Simulation summary

Ba2CeReO6 (C2/m) by r2SCAN+U → Ba 5p orbital occupancy per atom 5.9, occupied Ba 5p band center relative to the valence band maximum -13.50 eV, Ce 5d orbital occupancy per atom 1.6, occupied Ce 5d band center relative to the valence band maximum -5.08 eV, Ce 4f orbital occupancy per atom 0.9, occupied Ce 4f band center relative to the valence band maximum -2.82 eV
Eu2SnBr6 (R-3m) by r2SCAN+rVV10 → Eu 5d orbital occupancy per atom 1.2, Eu 4f orbital occupancy per atom 7.0, occupied Eu 4f band center relative to the Fermi level -0.20 eV, Sn 5s orbital occupancy per atom 2.0, occupied Sn 5s band center relative to the Fermi level -7.12 eV, Sn 5p orbital occupancy per atom 1.4
CaLa2Rh4Ga3 (P-4m2) by r²SCAN → Ga 4s orbital occupancy per atom 1.2, occupied Ga 4s band center relative to the Fermi level -6.80 eV, Ga 4p orbital occupancy per atom 2.1, occupied Ga 4p band center relative to the Fermi level -2.66 eV
Hg2SIBr (C2/m, monoclinic) by r2SCAN+rVV10 → Br 4p orbital occupancy per atom 5.5, occupied Br 4p band center relative to the valence band maximum -2.27 eV